{"compound": "Ga₅As₃Te₃", "space_group": "Pmm2", "method": "r2SCAN+rVV10", "modulus of elasticity in shear [GPa]": 33, "Young's modulus E [GPa]": 81}